formula, symmetry, case, method, remark, result
monoclinic ZrO2, P21/c, "interstitial C, net spin 1 μB at charge +3 and 0 μB at charge +2, in a metastable form at charge +3", HISS, one charge is never the lowest (negative U); this method missed its lab check, (3+/2+) triple donor level above the valence band 1.45 eV; (3+/2+) triple donor level below the conduction band 4.68 eV
sapphire (Al2O3), -, "carbon substituting for oxygen paired with zinc substituting for aluminum, charge 0, spin 1/2, about C1 symmetry, nucleus: Al with 5 O at 1.85 to 1.99 Å and 1 C at 2.04 Å, 2.04 Å from the atom with the most spin", HSE06, this charge is never the stable one, e²qQ/h of ²⁷Al -5.35 MHz; η 0.53; Voronoi atomic spin population ρ 0.032 electrons; Ns↑ − Ns↓ in the atom's PAW sphere 0.006 electrons; local p-channel spin population (PAW-sphere projection) 0.012 electrons; d-projected spin magnetization within the atom's PAW sphere 0.007 electrons
"layered hexagonal phase of AlN with silicon on 6.25% of the cation sites and a compensating cation-vacancy concentration of 2.08% of those sites, constrained to stay flat", -, "in-plane lattice fixed to that of wurtzite (0001) at +3% biaxial strain, one Al44Si3N48 special quasirandom structure", HSE06 on r2SCAN+rVV10 geometries, this method missed its lab check, calculated E_gap (counting any defect levels) 4.57 eV
amorphous In-Ga-Zn-O (In:Ga:Zn = 3:2:1), -, "O atom (bonded to 3 In and 1 Ga at 1.92 to 2.24 Å), undefected host, quenched structure no. 5", HSE06 on r2SCAN geometries, such values missed their lab check; a learned potential made the glass, ¹⁷O quadrupole coupling constant (C_Q) -1.56 MHz
layered hexagonal (held flat) Zn0.67Mg0.33O with Ce on 2.08% of the cation sites and compensating vacancies on 2.08% of the cation sites, -, "stress-free, one quasi-random Zn30Mg16CeO48 cell", r2SCAN+rVV10, the same calculation in HSE06 missed its lab check, calculated E_gap (counting any defect levels) 1.48 eV
monoclinic (P21/c) ZrO2 with Nd on 6.25% of the cation sites and compensating vacancies on 1.56% of the O sites, -, "clamped to the polar phase's (001) plane at 0% biaxial strain, in its own lowest orientation, one quasi-random Zr30Nd2O63 cell", r2SCAN, not checked against measurements, "orientationally averaged static dielectric constant, clamped cell 20.6; strain-clamped static relative permittivity normal to the film, longest cell axis out of plane and unique twofold axis in plane 17.4; mean optical dielectric constant 4.83; minimum principal static dielectric constant (clamped, constant strain) 17.1; intermediate principal value of the clamped static dielectric tensor 22.2; ε_max^S (static, largest principal value) 22.6"
3C-SiC, F-43m, "gold substituting for silicon, 3C polytype, charge -1, spin 1, about C3v symmetry, nucleus: C with 3 Si at 1.83 to 1.85 Å and 1 Au at 2.14 Å, 2.14 Å from the atom with the most spin, mean of 3 alike", r2SCAN on HSE06 geometries, the ground state is unsure, Voronoi atomic spin population ρ 0.318 electrons
zinc-blende CdTe, F-43m, Zn on Cd's site, DD-RSH-CAM, -, only stable charge state q 0.00 e
aqueous-phase oxidation of Ga(OH)2(H2O)-PH2 (a model cluster for GaP) with H2O2 at the Ga-P bond, -, "no further explicit waters, etchant at 1 mol/L, an alternative to the lowest path found, multistep oxidation", DLPNO-CCSD(T)/CBS//B3LYP-D4 plus ωB97M-V/SMD solvation, "this method missed its lab check; the metal has fewer neighbors than in many solids, so may react far more easily than its film; the metal may hold too few waters; ωB97M-V's barriers on metals are below measured ones", "overall free-energy barrier ΔG‡ (25 °C, largest climb from the reactants or any earlier minimum) 102.7 kJ mol⁻¹"
an O vacancy near the interface of amorphous Al2O3 on ZnO(11-20), -, "5.6 Å into the ZnO from interface 2, at a site bonded to 4 Zn", TASK, one site in one model; a metastable level in HSE06; the same calculation in HSE06 missed its lab check, "E(+2/+1) − EV, with EV of ZnO 0.95 eV; E(+1/0) − EV, with EV of ZnO 0.18 eV"
Nb2N (niobium nitride), P-31m, O_i migration, RPBE on rescaled r2SCAN geometries, not checked against measurements, migration energy for three-dimensional diffusion excluding zero-point energy 2.46 eV; Em for 3D diffusion (incl. r2SCAN ZPE) 2.46 eV
ZrN (zirconium nitride), Fm-3m, "sulfur interstitial defect, ground-state site, S displaces host N from its site, 6-fold Zr coordination, ejected N off the lattice, S from gaseous S2", r2SCAN, "not checked against measurements; the lowest interstitial has a host atom off its site, which may take a high barrier to reach; in the undisturbed crystal it would dissolve less, bind to vacancies much more strongly and perhaps move faster; the small cell strains the interstitial, raising its energy", dissolution energy neglecting zero-point vibrations 4.42 eV; E_sol (with ZPE) 4.48 eV
elementary step CoH(PF3)3* + * → Co(PF3)3* + H* on Co(0001), -, -, harmonic transition-state theory on RPBE//rev-vdW-DF2, -, log10 kf(200 °C) in s⁻¹ 9.7; log10 kf(300 °C) in s⁻¹ 10.2; log10 kf(400 °C) in s⁻¹ 10.5
amorphous In-Ga-Zn-O (In:Ga:Zn = 2:3:1), -, "In atom (bonded to 5 O; 3.17 Å from the defect) at interstitial H (charge +1; as a hydroxyl; nearest metals Ga at 2.5 Å, In at 2.7 Å, In at 2.9 Å, Zn at 3.1 Å and Ga at 3.1 Å)", LAK on r2SCAN geometries, "such values missed their lab check, which had only other elements; a learned potential made the glass", ¹¹⁵In NMR quadrupolar coupling parameter C_Q 184 MHz
N(CH3)2 loss from AlH(N(CH3)2)* to give AlH* + N(CH3)2* on NiAl(100) (Al-terminated), -, -, r2SCAN+rVV10//rev-vdW-DF2, the same calculation in rev-vdW-DF2 missed its lab check, activation barrier relative to the adsorbed reactant 0.86 eV
hexagonal GaN, -, "magnesium substituting for gallium paired with manganese substituting for gallium, -1 charge state, spin-2, near-Cs symmetry", HSE06, -, total spin population on the Ga atoms 0.10 electrons; total spin population on the Mg atoms 0.00 electrons; total spin population on the Mn atoms 3.82 electrons; total spin population on the N atoms 0.08 electrons